According to DFT (r2SCAN), the (0001) Ir$_{4}$Ni surface [R$\bar{3}$m, rhombohedral] (10.7 Å slab) has a mean distance to the nearest neighbour of 2.610 Å, a distance between the film's outermost nuclei of 8.433 Å and a shortest distance between two atoms of 2.561 Å. According to DFT (r2SCAN), a sheet of WReSeS3 has a mean distance to the nearest neighbour of 2.409 Å, a height between the outermost atoms of 3.263 Å, a lattice constant a of 3.182 Å, a lattice constant b of 5.626 Å, a mean distance from S to its 3 nearest neighbours of 2.402 Å and a mean distance from Se to its 3 nearest neighbours of 2.554 Å. According to hybrid DFT (HSE06), a (001)-oriented BaAgBiS3 surface [P21/m, No. 11] (8.8 Å thin film) has a mean distance to the nearest neighbour of 2.704 Å, a distance between the film's outermost nuclei of 6.546 Å and a shortest distance between two atoms of 2.488 Å. At the DFT (r2SCAN) level, the (101) TlInF$_{3}$ surface [I4/mmm, tetragonal] (12.7 Å slab) shows a mean distance to the nearest neighbour of 2.249 Å, a distance between the film's outermost nuclei of 12.26 Å and a shortest distance between two atoms of 2.090 Å. At the DFT (r2SCAN) level, the (100) CrCuAl surface [P4/nmm, tetragonal] (8.8 Å slab) shows a mean distance to the nearest neighbour of 2.396 Å, a distance between the film's outermost nuclei of 7.446 Å and a shortest distance between two atoms of 2.169 Å. At the DFT-PBEsol level, the (100) PrMnGe surface [P4/nmm, tetragonal] (8.0 Å slab) shows a mean distance to the nearest neighbour of 2.387 Å, a distance between the film's outermost nuclei of 6.299 Å and a shortest distance between two atoms of 2.097 Å. According to DFT (r2SCAN), the (010) ordered Zr$_{0.4}$Ti$_{0.6}$N surface [Immm, orthorhombic] (4.4 Å slab) has a mean distance to the nearest neighbour of 2.106 Å, a distance between the film's outermost nuclei of 2.716 Å and a shortest distance between two atoms of 2.061 Å. According to hybrid DFT (HSE06), the (110) surface of CsBeCl3 [C2/m] (14.0 Å film) has a mean distance to the nearest neighbour of 2.300 Å, a distance between the film's outermost nuclei of 12.57 Å and a shortest distance between two atoms of 1.948 Å. At the DFT (r2SCAN) level, the (101) Fe$_{2}$CoPd$_{3}$ surface [P4/mmm, tetragonal] (10.3 Å slab) shows a mean distance to the nearest neighbour of 2.569 Å, a distance between the film's outermost nuclei of 9.524 Å and a shortest distance between two atoms of 2.425 Å. At the DFT (r2SCAN) level, the (11$\bar{2}$0) LaYSeS surface [R3m, rhombohedral] (4.0 Å slab) shows a mean distance to the nearest neighbour of 2.684 Å, a distance between the film's outermost nuclei of 2.795 Å and a shortest distance between two atoms of 2.602 Å. At the DFT (r2SCAN) level, the (11-20) surface of LaGa2Ge2 [P-3m1] (4.4 Å film) shows a mean distance to the nearest neighbour of 2.618 Å, a distance between the film's outermost nuclei of 2.510 Å and a shortest distance between two atoms of 2.501 Å. At the DFT-PBEsol level, the (100) Hf$_{2}$Rh$_{2}$Au surface [P4/mbm, tetragonal] (7.4 Å slab) shows a mean distance to the nearest neighbour of 2.668 Å, a distance between the film's outermost nuclei of 5.969 Å and a shortest distance between two atoms of 2.614 Å.